formula, space group, case, functional, remark, result
B4C, Cm, "Ga substituting for C (GaC) (site 1 of 3), substituted fraction x = 1/12", hybrid DFT (HSE06), doubtful: it includes the strain energy of another functional's geometry, energy of substitution 4.32 eV
Pt2Sn, I4/mmm, "(100) surface, 5.9 Å thick film", HSEsol, -, E_vac − EF 5.04 eV
Sr2ZnGeN, P21/m, "(010) surface, 7.5 Å thick film", optB88-vdW, doubtful: it includes the strain energy of another functional's geometry, surface formation energy 1.03 J/m2
Ca2CdI6, P-31m, "neutral Ca vacancy (VCa), 27-atom host supercell", GW (G0W0 from r²SCAN), -, calculated maximum bandgap in the neighbourhood of the Fermi energy 1.914 eV; calculated ε(lowest unoccupied) − ε(highest occupied) 1.649 eV
Ti3In, Fm-3m, "(110) surface, 6.9 Å thick film", v2-sregTM, doubtful: the cell's symmetry or starting geometry may have kept it from a lower structure, magnetic moment 0.69 μB per atom
BaAuSn, P63/mmc, -, DFT (r2SCAN), -, electronic DOS in a window of about ±0.2 eV centered on the Fermi energy 0.926 states/eV per atom
AuSnInSe3, Cmcm, -, GAM, -, directionally averaged hole effective mass (harmonic mean) 0.390 m_e
CoGa2, Cmcm, "(001) surface, 22.4 Å film", DFT-PBEsol, -, electronic DOS in a window of about ±0.2 eV centered on the Fermi energy 0.467 states/eV per atom
LaPd6In, P4/mmm, "Sn substituting for In (SnIn), substituted fraction x = 1/4", hybrid DFT (HSE06), doubtful: it includes the strain energy of another functional's geometry, energy of substitution -0.32 eV
Hf4Al3, Cmmm, "neutral Hf vacancy (VHf) (15-fold site), 28-atom host supercell", rev-vdW-DF2, -, electronic DOS in a window of about ±0.4 eV centered on the Fermi energy 0.655 states/eV per atom
H2MoO3Cl2, Pmn21, "Nb substituting for Mo, 1 in 4", DFT (LDA), doubtful: it includes the strain energy of another functional's geometry, energy of substitution -0.14 eV
PuTe2, P4/nmm, "neutral Pu vacancy (VPu), 24-atom host supercell", DFT-PBEsol, -, mean radial shift ⟨Δr⟩ of the defect's first neighbours (negative if inward) 0.003 Å; max. displacement of host atoms 0.049 Å
In6P5As, C2, "neutral In vacancy (site 1 of 3), 36-atom cell", DFT (r2SCAN), -, calculated maximum bandgap in the neighbourhood of the Fermi energy 0.863 eV; calculated ε(lowest unoccupied) − ε(highest occupied) 0.000 eV
FeAl6, Cmcm, "Sb substituting for Fe, 1 in 4", DFT-PBEsol, -, energy of substitution 4.00 eV
Mg15CdRh8, Imm2, -, rMS-RPBEl, -, electronic DOS in a window of about ±0.4 eV centered on the Fermi energy 0.408 states/eV per atom
La2AlSi, P21/m, -, HISS, -, electronic DOS in a window of about ±0.2 eV centered on the Fermi energy 0.690 states/eV per atom
ZrTi2SiO8, Cmmm, "(100) surface, 9.5 Å thick film", hybrid DFT (HSE06), -, electron affinity χ 4.79 eV
anti-ThCr2Si2-type Gd2BiO2, -, "(100) surface, 3.9 Å thick film", hybrid DFT (HSE06), -, calculated band-gap energy 0.00 eV
Sc2NiGa, -, "(110) film, about 9 Å thick (on the ordered crystal's own axes)", DFT (r2SCAN), -, electronic DOS in a window of about ±0.2 eV centered on the Fermi energy 0.762 states/eV per atom
CaLaNi4Ge2, P-6m2, "(11-20) surface, 4.1 Å thick film", r²SCAN+rVV10, doubtful: it includes the strain energy of another functional's geometry, surface formation energy 1.54 J/m2
CoCuAl4, P3m1, "neutral Cu-on-Al antisite (next to 6 Al, 3 Co and 3 Cu), 24-atom cell", hybrid DFT (HSE06), -, electronic DOS in a window of about ±0.4 eV centered on the Fermi energy 0.285 states/eV per atom; spin polarisation near the Fermi level -6.00 %; largest atomic spin magnetic moment 1.776 μB
CuI3, P-1, -, DFT-PBEsol, -, electronic DOS in a window of about ±0.4 eV centered on the Fermi energy 0.547 states/eV per atom
Mg4Rh3Cu, I4/mmm, "(100) surface, 4.4 Å thick film", DFT (r2SCAN), -, electronic DOS in a window of about ±0.2 eV centered on the Fermi energy 0.742 states/eV per atom
KGeH3, P21/m, "Sb substituting for Ge (SbGe), substituted fraction x = 1/6", DFT-PBEsol, doubtful, energy of substitution 1.65 eV
MgIn2Po4, I-4, "Cd substituting for Mg, 1 in 5", DD-RSH-CAM, -, calculated maximum bandgap in the neighbourhood of the Fermi energy 0.928 eV; calculated ε(lowest unoccupied) − ε(highest occupied) 0.928 eV
Hf2ZrSiC4, P3m1, -, DFT-PBEsol, -, calculated maximum bandgap in the neighbourhood of the Fermi energy 0.927 eV; calculated ε(lowest unoccupied) − ε(highest occupied) 0.927 eV
ZnGaNO, Pmc21, -, DFT-PBEsol, -, a-axis lattice constant 3.203 Å; cell length b 5.586 Å; c-axis length 5.209 Å; theoretical density 5.883 g cm⁻³; avg. NN distance rNN 1.919 Å; average nearest-neighbor distance around O (CN = 4) 2.004 Å
Ba2AlGa3O8, P3, -, hybrid DFT (HSE06), -, calculated band-gap energy 5.01 eV
Cr2ZrS4, C2/m, "(001) surface, 16.2 Å thick film", DFT (r2SCAN), doubtful: it includes the strain energy of another functional's geometry, surface formation energy 0.40 J/m2
MgAu2AgAl2, P-3m1, "(10-10) surface, 7.8 Å thick film", BLYP, doubtful: it includes the strain energy of another functional's geometry, surface formation energy 0.56 J/m2
TlAlPo2, I4/mcm, "(101) surface, 8.1 Å film", HSE12, -, E_vac − E_VBM 5.06 eV
beta-SrCN2, -, "(10-10) surface, 4.6 Å thick film", HISS, -, calculated band-gap energy 3.53 eV